Calculated properties

Ba3TiNb4O15 (Pc) was studied in TASK, where its calculated offset of the lowest direct gap above the band gap from the TASK meta-GGA equals 0.32 eV.
zirconium orthosilicate (I4_1/amd) was studied in PBE0, where its net spin moment equals 0.0 Bohr magnetons per atom.